First-principles data

Tl2CdSnTe4 (I-42m), +0.75% uniaxial strain along [110] by LDA => m_h* (harmonic average over directions) 0.445 m_e
orthorhombic BiGa3Ge2Se8 (C222, No. 21) by LDA => density of states N(E) averaged over approximately E_F ± 0.4 eV 0.310 states/eV per atom
hexagonal Ag5Sr2Zn5 (P6mm, No. 183), under biaxial strain of +0.5% in the (0001) plane by PET-OMat-S (machine-learned potential) => ΔE vs. the undeformed cell 0.274 meV atom⁻¹, average in-plane stress (σ_xx + σ_yy)/2 (tensile > 0) 0.419 GPa
orthorhombic Al3As2P (Imm2, No. 44), in the unit cell of Ga3PAs2 by PBE+D4 (remark: doubtful) => m_e* 0.32 m_e
Rb6ClBr5 (C2/m), +1% biaxial strain in the (100) plane by r²SCAN (remark: doubtful) => m_h* (harmonic average over directions) 1.242 m_e
orthorhombic C4HfTa3 (Pmmm, No. 47) by PET-OMat-S (machine-learned potential) => ΔH_f -0.8 eV per atom
hexagonal Na2O4VZn (P-6m2, No. 187) by r²SCAN => ΔH_f -1.9 eV per atom
fresnoite (Ba2O8Si2Ti), under biaxial strain of +4.5% in the (001) plane, other dimensions fixed by r²SCAN => m_h* (harmonic average over directions) 2.986 m_e, ΔE vs. the undeformed cell 47.59 meV atom⁻¹, average in-plane stress (σ_xx + σ_yy)/2 (tensile > 0) 10.93 GPa
BSb (Fmm2) by rev-vdW-DF2 (remark: doubtful) => cell volume per atom 23 Å^3/atom
trigonal CCr2HfN2 (P3m1, No. 156) by GGA-PBEsol => net magnetic moment μ 0.7 μB/atom
monoclinic Cr2K5O7Rb (Pc, No. 7) by PBE+U => unit cell dimension a 6.645 angstrom, b 9.365 angstrom, c lattice constant 11.32 angstrom, lattice parameter β (conventional cell) 123.1 deg
orthorhombic GeIrPtSi (Pmn21, No. 31) by AM05 (remark: doubtful: it includes the strain energy of another functional's geometry) => ΔH_f -0.6 eV per atom